Relaxed structures from a DFT study of interstitial Ni at the perfect basal screw dislocation in GaN (P63mc)

They can include metastable forms and reference structures, such as a clean host or a free molecule. Learned potentials proposed many of the starting structures, and made any amorphous part.

The defect in the dipole's cell (Ga288N288Ni, charge +2), relaxed in r2SCAN:
577
Lattice="16.6421 -15.5336 1.5917 16.5744 15.5336 -1.592 0 0 12.7345" pbc="T T T"
N 23.266 7.472 -0.69
Ga 10.369 8.069 -0.632
N 12.208 7.443 -0.477
Ga 21.427 8.118 -0.524
N 21.437 10.061 -0.494
Ga 12.218 10.654 -0.485
N 21.416 4.912 -0.43
Ga 12.218 5.491 -0.423
N 17.74 7.463 -0.416
Ga 15.899 8.092 -0.404
N 15.907 10.04 -0.399
Ga 17.743 10.687 -0.396
N 15.902 4.863 -0.328
Ga 17.73 5.519 -0.345
N 17.739 12.636 -0.315
Ga 15.904 13.266 -0.287
N 12.203 2.26 -0.197
N 17.716 2.274 -0.178
Ga 15.877 2.916 -0.172
N 15.911 -0.324 0.109
N 21.422 -0.301 0.114
Ga 17.719 0.329 0.059
Ga 12.238 0.316 0.169
N 3.859 2.282 0.22
N 17.766 -2.907 0.301
Ga 15.92 -2.275 0.284
Ga 29.726 2.905 0.259
N 12.245 -2.92 0.385
Ga 21.465 -2.278 0.398
N 10.43 -0.322 0.374
Ga 10.414 -2.264 0.533
N 26.004 2.363 0.57
Ga 7.607 2.905 0.561
N 7.61 4.856 0.612
N 10.402 -5.496 0.664
Ga 23.308 -4.862 0.663
N 23.314 -2.871 0.657
Ga 26.056 5.498 0.682
N 27.016 -5.502 0.931
Ga 6.703 -4.832 0.941
N 9.432 7.442 0.947
Ga 24.202 8.107 0.887
N 6.693 -2.882 0.969
N 27.003 -0.357 0.961
Ga 24.148 3.022 0.988
N 24.191 4.92 0.968
Ga 9.442 5.484 0.961
Ga 27.009 -2.325 1.053
N 20.499 7.486 1.083
Ga 13.14 8.077 1.12
N 13.146 10.029 1.108
Ga 20.505 10.696 1.114
N 28.846 -2.917 1.212
Ga 4.858 -2.26 1.18
N 9.391 2.249 1.236
N 13.148 4.854 1.189
Ga 20.479 5.553 1.163
N 14.98 7.45 1.187
Ga 18.656 8.111 1.17
N 18.667 10.055 1.186
Ga 14.984 10.673 1.193
Ga 6.646 0.358 1.324
Ni 25.551 0.75 1.342
N 20.455 2.297 1.321
N 18.657 4.882 1.252
Ga 14.98 5.5 1.252
N 14.979 12.625 1.286
Ga 18.664 13.275 1.284
N 4.841 -0.311 1.401
Ga 28.8 0.331 1.445
N 14.968 2.266 1.439
Ga 13.131 2.907 1.385
Ga 18.612 2.94 1.391
N 32.535 -0.319 1.48
Ga 1.15 0.332 1.497
Ga 20.418 0.365 1.627
N 18.649 -0.322 1.672
Ga 14.991 0.318 1.689
N 14.981 -13.268 1.762
Ga 18.678 -12.608 1.772
N 13.173 -0.326 1.777
Ga 4.793 2.93 1.849
N 18.692 -10.658 1.927
Ga 15.003 -10.035 1.949
N 15.006 -2.913 1.894
Ga 13.167 -2.274 1.95
Ga 18.681 -2.278 1.883
N 28.769 2.257 1.852
N 13.16 -10.685 2.035
Ga 20.53 -10.019 2.006
N 14.998 -8.086 2.006
Ga 18.689 -7.441 2.011
N 18.696 -5.487 1.992
Ga 15.003 -4.863 1.993
N 20.532 -2.897 1.984
Ga 9.444 0.321 1.956
N 6.589 2.249 2.03
N 20.531 -8.066 2.094
Ga 13.16 -7.45 2.08
N 13.167 -5.503 2.082
Ga 20.533 -4.862 2.06
N 9.464 -2.9 2.167
Ga 26.977 2.936 2.165
Ga 6.66 5.487 2.193
N 9.463 -8.09 2.261
Ga 24.237 -7.454 2.301
N 24.251 -5.485 2.275
Ga 9.472 -4.846 2.267
Ga 24.302 -2.342 2.294
N 24.516 -0.416 2.329
N 26.971 4.868 2.271
N 7.634 -5.48 2.511
Ga 26.106 -4.895 2.531
Ga 7.642 -2.246 2.55
N 23.262 7.479 2.501
N 26.122 -2.937 2.634
N 23.176 2.341 2.649
N 10.389 4.848 2.591
Ga 23.248 5.547 2.583
Ga 10.376 8.058 2.556
N 12.216 7.438 2.705
Ga 21.424 8.122 2.664
N 21.435 10.064 2.69
Ga 12.234 10.646 2.703
N 3.925 -2.89 2.771
Ga 29.789 -2.274 2.835
N 7.69 -0.304 2.763
Ga 10.375 2.903 2.825
N 21.409 4.916 2.754
Ga 12.222 5.488 2.759
Ga 17.733 5.518 2.844
N 17.742 7.463 2.768
Ga 15.9 8.091 2.779
N 15.907 10.04 2.781
Ga 17.744 10.688 2.788
Ga 23.011 0.481 2.949
Ga 21.335 2.997 2.879
N 15.906 4.861 2.855
N 17.742 12.636 2.867
Ga 15.907 13.266 2.895
N 29.759 -0.322 3.005
Ga 3.904 0.346 3.04
N 12.204 2.259 2.986
N 17.726 2.274 3.011
Ga 15.884 2.914 3.016
N 2.079 -0.31 3.06
Ga 31.604 0.32 3.082
N 17.749 -13.256 3.34
N 15.926 -0.322 3.297
N 21.387 -0.326 3.263
Ga 17.742 0.328 3.259
Ga 15.92 -12.618 3.363
Ga 12.237 0.315 3.353
N 3.857 2.28 3.401
Ga 29.742 2.916 3.441
N 15.927 -10.671 3.526
Ga 17.767 -10.025 3.524
N 17.768 -2.903 3.486
Ga 15.923 -2.273 3.469
N 21.459 -10.652 3.598
N 17.765 -8.075 3.597
Ga 15.924 -7.445 3.594
N 15.93 -5.495 3.586
Ga 17.766 -4.858 3.574
N 12.245 -2.92 3.569
Ga 21.471 -2.296 3.576
N 10.43 -0.322 3.557
Ga 12.243 -10.027 3.652
N 12.23 -8.084 3.682
Ga 21.463 -7.446 3.699
N 21.473 -5.484 3.669
Ga 12.241 -4.864 3.679
Ga 10.413 -2.264 3.717
Ga 7.606 2.902 3.744
Ga 10.393 -7.441 3.839
N 10.4 -5.495 3.848
Ga 25.659 0.327 3.776
N 25.926 2.282 3.773
N 7.61 4.852 3.794
N 23.301 -8.089 3.869
Ga 23.313 -4.866 3.854
N 23.312 -2.891 3.85
Ga 26.03 5.518 3.881
N 27.035 -5.524 4.126
Ga 6.701 -4.831 4.125
Ga 9.442 5.476 4.145
N 9.434 7.43 4.132
Ga 24.196 8.115 4.078
N 6.692 -2.881 4.152
Ga 24.147 2.958 4.234
N 24.18 4.885 4.157
Ga 27.083 -2.302 4.287
N 20.501 7.479 4.271
Ga 13.145 8.069 4.305
N 13.157 10.016 4.296
Ga 20.506 10.696 4.299
N 28.896 -2.94 4.406
Ga 4.857 -2.26 4.363
N 9.391 2.248 4.418
N 13.15 4.851 4.373
N 18.663 4.874 4.438
Ga 14.982 5.497 4.436
Ga 20.486 5.542 4.361
N 14.985 7.445 4.371
Ga 18.659 8.108 4.355
N 18.668 10.053 4.37
Ga 14.992 10.668 4.379
Ga 6.645 0.356 4.508
N 20.48 2.285 4.513
N 15 12.617 4.475
Ga 18.666 13.275 4.468
N 27.162 -0.378 4.625
N 4.839 -0.311 4.582
N 14.97 2.265 4.622
Ga 13.133 2.905 4.568
Ga 18.636 2.929 4.583
N 32.538 -0.317 4.653
Ga 1.153 0.332 4.675
Ga 28.911 0.333 4.658
N 14.989 -13.266 4.942
N 18.697 -0.314 4.866
Ga 14.994 0.318 4.872
Ga 20.506 0.351 4.86
Ga 18.677 -12.609 4.952
N 13.175 -0.326 4.96
N 28.798 2.274 5.028
Ga 4.792 2.928 5.031
N 18.691 -10.659 5.109
Ga 15.009 -10.03 5.131
N 15.007 -2.913 5.077
Ga 13.167 -2.274 5.133
Ga 18.689 -2.27 5.066
Ga 9.444 0.32 5.139
N 13.168 -10.675 5.214
Ga 20.529 -10.022 5.187
N 15.001 -8.082 5.189
Ga 18.689 -7.442 5.194
N 18.696 -5.488 5.174
Ga 15.004 -4.862 5.176
Ga 20.533 -4.861 5.243
N 20.533 -2.897 5.163
N 6.589 2.248 5.213
N 20.53 -8.07 5.275
Ga 13.162 -7.446 5.265
N 13.167 -5.5 5.266
N 24.561 -0.341 5.328
Ga 26.98 2.928 5.299
N 9.463 -2.899 5.351
Ga 24.318 -2.289 5.449
N 26.975 4.863 5.433
Ga 6.659 5.479 5.376
N 9.453 -8.076 5.45
Ga 24.238 -7.468 5.483
N 24.254 -5.509 5.452
Ga 9.472 -4.845 5.452
N 7.631 -5.474 5.697
Ga 26.102 -4.906 5.707
Ga 7.641 -2.246 5.734
N 23.265 7.466 5.689
Ga 10.376 8.051 5.738
N 26.116 -2.964 5.811
N 10.388 4.844 5.777
Ga 23.257 5.525 5.771
N 7.688 -0.304 5.946
N 23.205 2.261 5.885
N 21.423 4.886 5.942
Ga 12.222 5.484 5.943
N 12.217 7.432 5.889
Ga 21.428 8.115 5.85
N 21.436 10.06 5.874
Ga 12.235 10.634 5.884
N 3.927 -2.89 5.955
Ga 29.815 -2.281 6.027
Ga 10.375 2.901 6.009
N 15.907 4.859 6.04
Ga 17.736 5.512 6.027
N 17.745 7.457 5.953
Ga 15.903 8.086 5.963
N 15.913 10.034 5.967
Ga 17.748 10.684 5.973
Ga 21.394 2.946 6.078
N 17.752 12.632 6.054
Ga 15.92 13.263 6.083
N 2.081 -0.31 6.242
N 29.835 -0.33 6.222
Ga 3.905 0.346 6.223
N 12.204 2.258 6.169
N 17.727 2.271 6.193
Ga 15.887 2.912 6.198
Ga 26.175 0.275 6.301
Ga 31.648 0.322 6.28
Ga 17.75 0.325 6.434
N 17.754 -13.257 6.522
Ga 15.927 -12.617 6.544
N 15.93 -0.322 6.478
N 21.486 -0.319 6.476
Ga 12.237 0.314 6.536
Ga 23.277 0.371 6.487
N 3.858 2.28 6.585
Ga 29.755 2.915 6.622
N 15.93 -10.669 6.708
Ga 17.769 -10.025 6.707
N 17.768 -2.905 6.664
Ga 15.925 -2.273 6.651
Ga 21.477 -2.283 6.748
N 10.429 -0.322 6.74
N 21.457 -10.655 6.78
Ga 12.245 -10.03 6.831
N 17.766 -8.075 6.78
Ga 15.926 -7.444 6.778
N 15.93 -5.495 6.769
N 21.471 -5.491 6.849
Ga 17.766 -4.859 6.756
N 12.245 -2.919 6.753
N 12.231 -8.085 6.865
Ga 21.462 -7.451 6.881
Ga 12.242 -4.863 6.863
Ga 10.413 -2.264 6.901
N 26.022 2.216 6.881
Ga 7.606 2.902 6.929
Ga 10.395 -7.438 7.024
N 10.401 -5.492 7.032
Ga 23.311 -4.871 7.014
N 23.309 -2.905 6.985
N 7.609 4.853 6.98
N 23.298 -8.099 7.05
Ga 26.046 5.508 7.056
N 27.035 -5.534 7.307
Ga 6.7 -4.829 7.311
N 6.692 -2.88 7.337
N 24.211 4.856 7.34
Ga 9.442 5.476 7.33
N 9.432 7.431 7.316
Ga 24.201 8.11 7.259
Ga 27.071 -2.34 7.44
Ga 24.22 2.914 7.377
Ga 4.856 -2.259 7.549
Ga 20.491 5.528 7.536
N 20.502 7.47 7.453
Ga 13.145 8.063 7.488
Ga 18.661 8.103 7.538
N 13.158 10.01 7.48
Ga 20.507 10.694 7.484
N 28.896 -2.951 7.588
N 9.39 2.248 7.603
N 13.149 4.852 7.559
N 18.664 4.871 7.623
Ga 14.982 5.495 7.619
N 14.985 7.443 7.555
N 18.67 10.049 7.556
Ga 14.994 10.662 7.562
N 27.164 -0.406 7.719
Ga 6.644 0.357 7.692
N 20.471 2.274 7.697
N 15.004 12.611 7.657
Ga 18.667 13.274 7.656
N 4.838 -0.31 7.768
Ga 28.937 0.302 7.846
N 14.968 2.264 7.803
Ga 13.131 2.905 7.751
Ga 18.637 2.925 7.762
N 32.565 -0.321 7.852
Ga 1.169 0.333 7.866
N 18.69 -0.32 8.045
Ga 20.501 0.337 8.015
N 15.007 -13.264 8.127
Ga 18.679 -12.609 8.136
N 13.174 -0.326 8.142
Ga 14.993 0.317 8.051
Ga 18.688 -2.274 8.245
N 28.825 2.248 8.211
Ga 4.792 2.929 8.217
N 18.691 -10.659 8.293
Ga 15.012 -10.031 8.315
N 15.008 -2.914 8.26
N 20.53 -2.904 8.337
Ga 13.168 -2.274 8.316
N 24.357 -0.337 8.299
Ga 9.443 0.321 8.323
N 13.172 -10.676 8.397
Ga 20.529 -10.024 8.371
N 15.003 -8.082 8.372
Ga 13.164 -7.448 8.448
Ga 18.689 -7.443 8.377
N 13.168 -5.502 8.45
N 18.694 -5.49 8.356
Ga 15.005 -4.863 8.36
Ga 20.532 -4.865 8.42
N 6.588 2.249 8.398
Ga 27.01 2.907 8.438
N 20.529 -8.073 8.458
N 9.463 -2.899 8.535
N 9.46 -8.083 8.633
N 24.24 -5.522 8.624
Ga 9.472 -4.845 8.635
Ga 24.265 -2.289 8.578
N 26.986 4.843 8.608
Ga 6.659 5.484 8.562
Ga 24.234 -7.477 8.661
N 7.633 -5.478 8.88
Ga 26.081 -4.918 8.871
Ga 7.642 -2.245 8.918
Ga 23.265 5.517 8.936
N 23.268 7.459 8.866
Ga 10.37 8.061 8.921
N 26.068 -2.972 8.952
N 10.387 4.847 8.962
Ga 21.43 8.112 9.029
N 3.928 -2.892 9.141
N 7.688 -0.304 9.13
N 23.199 2.257 9.054
N 21.426 4.886 9.124
Ga 12.219 5.489 9.127
N 12.212 7.441 9.074
N 17.742 7.458 9.136
Ga 15.901 8.087 9.148
N 21.438 10.057 9.057
Ga 12.236 10.624 9.065
Ga 29.82 -2.296 9.206
Ga 26.072 0.293 9.161
Ga 10.374 2.903 9.193
Ga 21.389 2.947 9.246
N 15.904 4.859 9.224
Ga 17.733 5.513 9.206
N 15.909 10.035 9.155
Ga 17.746 10.684 9.156
N 17.744 12.632 9.239
Ga 15.91 13.262 9.27
N 2.084 -0.311 9.436
N 29.85 -0.347 9.408
Ga 3.907 0.347 9.412
N 12.203 2.259 9.353
N 17.72 2.27 9.373
Ga 15.882 2.912 9.379
Ga 31.655 0.32 9.466
Ga 17.738 0.324 9.606
Ga 23.211 0.358 9.591
N 17.76 -13.256 9.71
Ga 15.932 -12.616 9.732
N 15.923 -0.324 9.659
N 21.432 -0.324 9.667
Ga 12.236 0.315 9.718
N 17.771 -2.907 9.849
Ga 15.925 -2.275 9.834
N 3.859 2.282 9.772
Ga 29.754 2.905 9.808
N 15.931 -10.668 9.894
Ga 17.77 -10.025 9.892
Ga 17.767 -4.861 9.939
N 12.245 -2.92 9.936
Ga 21.452 -2.29 9.927
N 10.429 -0.322 9.924
N 21.457 -10.653 9.966
Ga 12.251 -10.035 10.014
N 12.234 -8.09 10.049
N 17.767 -8.074 9.965
Ga 15.926 -7.446 9.963
N 15.931 -5.496 9.954
N 21.458 -5.497 10.034
Ga 12.242 -4.864 10.046
N 25.997 2.189 10.019
Ga 21.456 -7.454 10.065
N 23.28 -2.931 10.138
Ga 10.413 -2.264 10.084
Ga 7.607 2.905 10.113
N 23.297 -8.091 10.239
Ga 10.399 -7.44 10.206
N 10.402 -5.495 10.215
Ga 23.297 -4.89 10.183
N 7.609 4.856 10.164
Ga 26.053 5.502 10.23
Ga 24.204 8.108 10.435
N 27.021 -5.513 10.488
Ga 6.702 -4.831 10.493
N 6.693 -2.881 10.521
Ga 27.066 -2.399 10.535
Ga 24.225 2.941 10.505
N 24.212 4.871 10.515
Ga 9.441 5.483 10.513
N 9.429 7.441 10.499
N 27.134 -0.451 10.596
N 20.501 7.476 10.633
Ga 4.858 -2.259 10.733
N 13.146 4.855 10.742
Ga 20.485 5.538 10.708
N 14.981 7.447 10.739
Ga 13.141 8.071 10.676
Ga 18.659 8.107 10.72
N 13.148 10.021 10.671
N 18.669 10.052 10.739
Ga 14.985 10.668 10.746
Ga 20.507 10.694 10.665
N 28.889 -2.964 10.76
N 9.391 2.249 10.787
N 18.659 4.876 10.804
Ga 14.979 5.498 10.802
N 14.978 12.619 10.842
Ga 18.666 13.274 10.839
Ga 6.646 0.358 10.876
N 20.459 2.283 10.876
Ga 13.129 2.908 10.934
Ga 18.62 2.933 10.94
N 4.841 -0.311 10.953
N 32.548 -0.323 11.048
Ga 28.891 0.292 10.985
N 14.965 2.266 10.986
Ga 1.159 0.332 11.056
N 18.661 -0.323 11.231
Ga 14.987 0.318 11.233
Ga 20.444 0.35 11.175
N 15.007 -13.267 11.314
Ga 18.679 -12.609 11.324
N 13.171 -0.326 11.325
N 15.007 -2.915 11.443
Ga 18.683 -2.278 11.435
N 24.233 -0.401 11.377
N 28.794 2.23 11.389
Ga 4.794 2.931 11.401
N 18.691 -10.658 11.479
Ga 15.011 -10.034 11.501
N 18.696 -5.487 11.543
Ga 15.004 -4.864 11.543
N 20.537 -2.894 11.539
Ga 13.167 -2.274 11.499
Ga 9.445 0.321 11.507
N 13.171 -10.686 11.585
Ga 20.529 -10.022 11.558
N 15.001 -8.086 11.557
N 20.53 -8.07 11.647
Ga 13.162 -7.452 11.633
Ga 18.689 -7.441 11.563
N 13.167 -5.505 11.634
Ga 20.534 -4.86 11.61
N 6.59 2.25 11.582
Ga 26.978 2.866 11.611
N 9.464 -2.9 11.718
Ga 24.196 -2.36 11.746
Ga 6.661 5.489 11.746
N 9.463 -8.088 11.813
Ga 24.233 -7.458 11.849
N 24.235 -5.488 11.816
Ga 9.473 -4.846 11.818
N 26.972 4.818 11.788
Ga 26.028 -0.098 12.011
N 7.635 -5.48 12.062
Ga 26.08 -4.886 12.06
N 26.057 -2.902 12.12
Ga 7.643 -2.245 12.101
N 10.387 4.85 12.144
Ga 23.257 5.537 12.105
N 23.193 2.351 12.199
N 3.926 -2.892 12.323
N 7.69 -0.304 12.314
Ga 29.788 -2.288 12.387
Ga 10.375 2.905 12.377
Ga 21.346 2.99 12.419
Ga 23.087 0.491 12.518
N 2.083 -0.311 12.619
N 29.768 -0.338 12.586
Ga 3.906 0.347 12.594
Ga 31.605 0.318 12.649
N 17.754 -13.256 12.896
Ga 15.925 -12.619 12.921
N 15.929 -10.671 13.081
Ga 17.768 -10.025 13.077
N 17.765 -8.074 13.149
Ga 15.924 -7.447 13.147
N 15.929 -5.497 13.138
Ga 17.765 -4.861 13.124
N 21.46 -10.651 13.15
Ga 12.239 -10.045 13.197
N 12.229 -8.097 13.233
N 21.472 -5.482 13.221
Ga 12.242 -4.864 13.229
Ga 21.462 -7.445 13.25
N 23.301 -8.084 13.423
Ga 10.397 -7.442 13.388
